With DFT (r2SCAN), we obtain for CrRhPt<sub>4</sub> [Fddd, no. 70] a mean Bader charge (Cr) of 1.17 e, a mean Bader charge (Rh) of 0.11 e and a mean Bader charge (Pt) of -0.32 e. Calculations on La<sub>2</sub>Pt<sub>4</sub>GeAs<sub>3</sub> [P-4m2, no. 115] with DFT (r2SCAN) yield a mean Bader charge (La) of 1.67 e, a mean Bader charge (Pt) of -0.84 e, a mean Bader charge (Ge) of 0.28 e and a mean Bader charge (As) of -0.09 e. Calculations on CaNi<sub>4</sub>Si<sub>4</sub> [I4/m, no. 87] with DFT (r2SCAN) yield a mean Bader charge (Ca) of 1.46 e, a mean Bader charge (Ni) of -0.75 e and a mean Bader charge (Si) of 0.39 e. Calculations on Bi<sub>2</sub>MoO<sub>6</sub> [I-42m, no. 121] with DFT (r2SCAN) yield a mean Bader charge (Bi) of 2.03 e, a mean Bader charge (Mo) of 2.72 e and a mean Bader charge (O) of -1.13 e. Calculations on Y<sub>4</sub>Bi<sub>2</sub>Sb [I-42d, no. 122] with r2SCAN+rVV10 yield a mean Bader charge (Y) of 1.45 e, a mean Bader charge (Bi) of -1.89 e and a mean Bader charge (Sb) of -2.02 e. With DFT (r2SCAN), we obtain for La<sub>4</sub>NiRu<sub>2</sub> [Fdd2, no. 43] a mean Bader charge (La) of 1.10 e, a mean Bader charge (Ni) of -1.22 e and a mean Bader charge (Ru) of -1.59 e. Calculations on SrAgSi [I-4m2, no. 119] with DFT (r2SCAN) yield a mean Bader charge (Sr) of 1.41 e, a mean Bader charge (Ag) of -0.73 e and a mean Bader charge (Si) of -0.68 e. Calculations on BaCeZn2Si2 [P-3m1] with DFT (r2SCAN) yield a mean Bader charge (Ba) of 1.22 e, a mean Bader charge (Ce) of 1.48 e, a mean Bader charge (Zn) of -0.29 e and a mean Bader charge (Si) of -1.07 e. Calculations on CoNi<sub>2</sub> [Pnma, no. 62] with DFT (r2SCAN) yield a mean Bader charge (Co) of 0.18 e and a mean Bader charge (Ni) of -0.09 e. With r2SCAN+rVV10, we obtain for CsBaNbSe<sub>4</sub> [P2<sub>1</sub>/m, no. 11] a mean Bader charge (Cs) of 0.82 e, a mean Bader charge (Ba) of 1.47 e, a mean Bader charge (Nb) of 1.67 e and a mean Bader charge (Se) of -0.99 e. With DFT (r2SCAN), we obtain for Ni<sub>5</sub>Zn<sub>4</sub>Ga [P4/mmm, no. 123] a mean Bader charge (Ni) of -0.25 e, a mean Bader charge (Zn) of 0.23 e and a mean Bader charge (Ga) of 0.34 e. With r2SCAN+rVV10, we obtain for C<sub>24</sub>H<sub>28</sub>N<sub>2</sub> [P-1, no. 2] a mean Bader charge (C) of 0.08 e, a mean Bader charge (H) of 0.01 e and a mean Bader charge (N) of -1.20 e. With DFT (r2SCAN), we obtain for SrPt<sub>2</sub>AlGe [P4/nmm, no. 129] a mean Bader charge (Sr) of 1.42 e, a mean Bader charge (Pt) of -1.75 e, a mean Bader charge (Al) of 1.83 e and a mean Bader charge (Ge) of 0.26 e. Calculations on Y<sub>2</sub>Ir<sub>5</sub>Ga<sub>4</sub> [Fmmm, no. 69] with DFT (r2SCAN) yield a mean Bader charge (Y) of 1.87 e, a mean Bader charge (Ir) of -1.10 e and a mean Bader charge (Ga) of 0.44 e. Calculations on PbMnCl5 [C2/c] with r2SCAN+U+rVV10 yield a mean Bader charge (Pb) of 1.37 e, a mean Bader charge (Mn) of 1.60 e and a mean Bader charge (Cl) of -0.59 e. With DFT (r2SCAN), we obtain for Y<sub>3</sub>Co<sub>2</sub>Ni [P4/mmm, no. 123] a mean Bader charge (Y) of 1.45 e, a mean Bader charge (Co) of -1.44 e and a mean Bader charge (Ni) of -1.46 e. Calculations on Na2CeTiS4 [P2/m] with DFT (r2SCAN) yield a mean Bader charge (Na) of 0.86 e, a mean Bader charge (Ce) of 1.86 e, a mean Bader charge (Ti) of 1.72 e and a mean Bader charge (S) of -1.33 e. With DFT (r2SCAN), we obtain for Y6Mg9Co2 [Pnnm] a mean Bader charge (Y) of 1.28 e and a mean Bader charge (Co) of -2.42 e. With DFT (r2SCAN), we obtain for La2CoSi [P21/m] a mean Bader charge (La) of 1.13 e, a mean Bader charge (Co) of -1.06 e and a mean Bader charge (Si) of -1.20 e. With DFT (r2SCAN), we obtain for Ta<sub>10</sub>Ga<sub>6</sub>C [P-31m, no. 162] a mean Bader charge (Ta) of 0.85 e, a mean Bader charge (Ga) of -1.07 e and a mean Bader charge (C) of -2.02 e. Calculations on AcMg<sub>4</sub>In<sub>2</sub> [R-3m, no. 166] with DFT (r2SCAN) yield a mean Bader charge (Ac) of 1.50 e, a mean Bader charge (Mg) of 1.22 e and a mean Bader charge (In) of -3.19 e. Calculations on Ta<sub>2</sub>PdSe<sub>2</sub>S<sub>4</sub> [C2/m, no. 12] with r2SCAN+rVV10 yield a mean Bader charge (Pd) of 0.21 e, a mean Bader charge (Ta) of 2.02 e, a mean Bader charge (Se) of -0.53 e and a mean Bader charge (S) of -0.80 e. With DFT (r2SCAN), we obtain for LiScHfS<sub>4</sub> [Imma, no. 74] a mean Bader charge (Li) of 0.89 e, a mean Bader charge (Sc) of 1.89 e, a mean Bader charge (Hf) of 2.29 e and a mean Bader charge (S) of -1.27 e. With DFT (r2SCAN), we obtain for Ca<sub>2</sub>PdPt<sub>3</sub>Sb<sub>4</sub> [P-4m2, no. 115] a mean Bader charge (Ca) of 1.48 e, a mean Bader charge (Pd) of -0.56 e, a mean Bader charge (Pt) of -1.16 e and a mean Bader charge (Sb) of 0.27 e. With DFT (r2SCAN), we obtain for K3PtO2 [Pnnm] a mean Bader charge (K) of 0.80 e, a mean Bader charge (Pt) of -0.04 e and a mean Bader charge (O) of -1.18 e. With r2SCAN+rVV10, we obtain for P<sub>2</sub>Se [C2/m, no. 12] a mean Bader charge (P) of 0.12 e and a mean Bader charge (Se) of -0.25 e. Calculations on niobium oxide trifluoride (NbOF<sub>3</sub>) [P4<sub>2</sub>/mnm, no. 136] with r2SCAN+rVV10 yield a mean Bader charge (Nb) of 3.04 e, a mean Bader charge (O) of -1.11 e and a mean Bader charge (F) of -0.65 e. With r2SCAN+rVV10, we obtain for Ba<sub>6</sub>BiI<sub>5</sub> [C2/m, no. 12] a mean Bader charge (Ba) of 1.20 e, a mean Bader charge (Bi) of -1.94 e and a mean Bader charge (I) of -1.05 e. With DFT (r2SCAN), we obtain for Ti4PdCu [P4/mmm] a mean Bader charge (Pd) of -1.27 e and a mean Bader charge (Cu) of -1.17 e. Calculations on Sr<sub>2</sub>SiSe<sub>2</sub>S<sub>2</sub> [P2<sub>1</sub>/m, no. 11] with r2SCAN+rVV10 yield a mean Bader charge (Sr) of 1.56 e, a mean Bader charge (Si) of 2.50 e, a mean Bader charge (Se) of -1.34 e and a mean Bader charge (S) of -1.47 e. Calculations on KBOF2 [P21/c] with DFT (r2SCAN) yield a mean Bader charge (K) of 0.91 e, a mean Bader charge (B) of 2.47 e, a mean Bader charge (O) of -1.64 e and a mean Bader charge (F) of -0.87 e. With DFT (r2SCAN), we obtain for silver potassium carbonate (KAgCO<sub>3</sub>) [Pcca, no. 54] a mean Bader charge (K) of 0.88 e, a mean Bader charge (Ag) of 0.57 e, a mean Bader charge (C) of 2.33 e and a mean Bader charge (O) of -1.26 e.